DFT results

optB88-vdW predicts that alpha-NbPd$_{3}$ has a density of states within about 0.4 eV of the Fermi level of 0.515 states/eV per atom.

rVV10 predicts that a sheet of SbSeO (space group C2) (2 layers) has a mean distance to the nearest neighbour of 2.159 Å, a height between the outermost atoms of 6.288 Å and a mean spacing of the layers of 4.376 Å.

r2SCAN gives As substituting for Si in Zr3SiC (space group Cmcm) (25% As) a lattice constant a of 3.512 Å, a lattice constant b of 11.18 Å, a lattice constant c of 8.798 Å, a mean distance from the doped site to its 8 nearest neighbours of 2.843 Å and a change in volume per atom of 0.006 %.

r²SCAN+SOC predicts that Zn at the In position (next to 2 In and 10 Sr) in Sr$_{7}$In$_{3}$O$_{2}$ (space group P2/m) (on 1 of 6 sublattice sites) has a density of states within about 0.4 eV of the Fermi level of 0.456 states/eV per atom.